Simulation summary

- ScHfPd2Al4 (Amm2): r²SCAN volume-normalized absorption cross section of a small nanosphere in water (400–700 nm) 16 μm²/μm³, volume-normalized absorption cross section of a small nanosphere in water (700–1350 nm) 4.4 μm²/μm³
- ordered HfSb0.5As0.5 (R3m): r²SCAN volume-normalized absorption cross section of a small nanosphere in water (400–700 nm) 13 μm²/μm³, volume-normalized absorption cross section of a small nanosphere in water (700–1350 nm) 4.9 μm²/μm³
- ScPd5Au6 (Immm): r²SCAN volume-normalized absorption cross section of a small nanosphere in water (400–700 nm) 16 μm²/μm³, volume-normalized absorption cross section of a small nanosphere in water (700–1350 nm) 5.6 μm²/μm³
- Y3Ag3Zn2 (P-62m): r²SCAN volume-normalized absorption cross section of a small nanosphere in water (400–700 nm) 24 μm²/μm³, volume-normalized absorption cross section of a small nanosphere in water (700–1350 nm) 7.1 μm²/μm³
- RbTaTe3 (P63/mmc): r²SCAN+rVV10 volume-normalized absorption cross section of a small nanosphere in water (400–700 nm) 20 μm²/μm³, volume-normalized absorption cross section of a small nanosphere in water (700–1350 nm) 7.6 μm²/μm³
- LuSn2 (Cmcm): r²SCAN volume-normalized absorption cross section of a small nanosphere in water (400–700 nm) 15 μm²/μm³, volume-normalized absorption cross section of a small nanosphere in water (700–1350 nm) 4.5 μm²/μm³
- Mg4IrAu3 (P4/mmm): r²SCAN volume-normalized absorption cross section of a small nanosphere in water (400–700 nm) 14 μm²/μm³, volume-normalized absorption cross section of a small nanosphere in water (700–1350 nm) 2.6 μm²/μm³
- CaZrSb (I4/mmm): r²SCAN+rVV10 volume-normalized absorption cross section of a small nanosphere in water (400–700 nm) 16 μm²/μm³, volume-normalized absorption cross section of a small nanosphere in water (700–1350 nm) 10 μm²/μm³
- hcp Gd: r²SCAN volume-normalized absorption cross section of a small nanosphere in water (400–700 nm) 18 μm²/μm³, volume-normalized absorption cross section of a small nanosphere in water (700–1350 nm) 5.1 μm²/μm³
- La4SnAs2Se (P2/m): r²SCAN+rVV10 volume-normalized absorption cross section of a small nanosphere in water (400–700 nm) 13 μm²/μm³, volume-normalized absorption cross section of a small nanosphere in water (700–1350 nm) 8.2 μm²/μm³
- ordered YNi2Ge1.5Si0.5 (P-4m2): r²SCAN volume-normalized absorption cross section of a small nanosphere in water (400–700 nm) 21 μm²/μm³, volume-normalized absorption cross section of a small nanosphere in water (700–1350 nm) 6.9 μm²/μm³
- NiPdZnGa (P4mm): r²SCAN volume-normalized absorption cross section of a small nanosphere in water (400–700 nm) 26 μm²/μm³, volume-normalized absorption cross section of a small nanosphere in water (700–1350 nm) 6.2 μm²/μm³